Computed values

| compound | system | theory | remark | shortest W–W bond length [Å] | longest W–W bond length [Å] | distance from W to the nearest O atom of the adsorbate [Å] | max. W-O bond length (substrate-adsorbate) [Å] |
|---|---|---|---|---|---|---|---|
| uncovered (110) face of tungsten | surface W atom (bonded to 10 W, and to 3 O of the adsorbate; 0.1 Å below the adsorbate-free surface's top heavy atom) beside intact adsorbed RuO4, surface coverage 0.88 nm⁻² | r2SCAN+rVV10 | partly dissociated, with a bond stretched by over 18%; at best metastable, as a reacted form is lower | 2.65 | 3.12 | 2.08 | 2.15 |